First-principles data

compound; symmetry; functional; n∞; electronic part of the relative permittivity (εel); 589 nm refractive index; Δn(λ → ∞); birefringence value (Δn) at λ = 589 nm; direct absorption edge (α = 1 μm⁻¹) [eV]
orthorhombic Ba2AgUS5; #36; r2SCAN+rVV10 shifted to the HSE06 gap; 2.50; 6.23; 2.78; 0.248; 0.373; 1.54